DFT results

Within DFT (r2SCAN), orthorhombic RuAl2 [Pnma] (remark: without LO-TO splitting) is found to have a highest zone-center phonon frequency of 436 cm⁻¹. Pt3Cd2Cu [P-3m1] (on the lattice of Pt3Ag2Cu) was studied in DFT (r2SCAN) (remark: without LO-TO splitting), where its highest zone-center phonon frequency equals 241 cm⁻¹.